## a-InGaZnO4 obtained at a quenching rate of 270 K ps⁻¹, Ga atom (bonded to 4 O; 3.40 Å from the defect) at an O vacancy (charge +2; the missing O was bonded to 1 In, 1 Ga and 2 Zn; nearest metals Ga at 2.2 Å, In at 2.4 Å, Zn at 2.7 Å, Zn at 2.9 Å and Ga at 3.3 Å)
HSE06 on r2SCAN geometries results
remark: such values missed their lab check; a learned potential made the glass
nuclear quadrupole coupling constant C_Q of ⁷¹Ga: 20.0 MHz